First-principles data

Crystal	Space group	System	Theory	Remark	Result	measured
Sn₂Cd₄S₄TeSe	No. 38	-	PET-OMAD-S (machine-learned potential)	without LO-TO splitting	highest-frequency Γ mode without LO–TO splitting 228 cm⁻¹	-
cubic SrTiO3	Pm-3m	at 7.5 GPa	GW (G0W0 from PBE)	-	computed Eg 3.43 eV	SrTiO3 (perovskite, Pm-3m) at ambient pressure: band gap = 3.25 eV (indirect)
Zr₂SrBaO₆	No. 25	+1.5% biaxial strain in the (001) plane, other dimensions held	DFT (r2SCAN)	doubtful	hole conductivity effective mass (directional harmonic mean) 1.421 m_0	-
Ba₂S₃	No. 109	+4.5% uniaxial strain along [001]	HSE06@PBE	-	computed smallest direct gap 2.587 eV	-